When Ta at the Σ9 (221)[1-10] symmetric tilt grain boundary in fcc Cu (areal solute density 1.3 atoms/nm²) is calculated with RPBE (remark: the same calculation in r2SCAN missed its lab check), the most negative segregation energy among the sites, from the most stable site in bulk Cu (negative = attractive) is -0.18 eV.